First-principles data

Task: estimate the DFT-PBE result for monoclinic TaMoCo3Ni3 [Pm, no. 6] (ε_biax = -0.75% in the (001) plane).
Answer: mean density of states in a window of roughly ±0.2 eV centred on E_F 0.690 states/eV per atom, strain energy 1.923 meV per atom and average in-plane stress (tensile positive) -3.437 GPa

Q: What does DFT-PBEsol give for trigonal ScCu2GaO4 [P312, no. 149] (biaxially strained by +3% in the (0001) plane, cell otherwise fixed)?
A: The hole effective mass (harmonic mean over directions) is 2.924 m_e, the strain energy is 17.58 meV per atom and the average in-plane stress (tensile positive) is 7.837 GPa.